Computed values

Sr2YAgSe4 (C2/m, #12) was studied in r2SCAN meta-GGA, where its formation energy equals -1.85 eV/atom.
Within r2SCAN meta-GGA, CsNaS (P2_13, #198) is found to have a formation energy of -1.22 eV/atom.